Computed values

Within HSE06, BaP2 [C2221] is found to have a calculated least direct gap of 0.91 eV.
Al₂MgSe₄ spinel was studied in HSE06, where its calculated least direct gap equals 2.66 eV.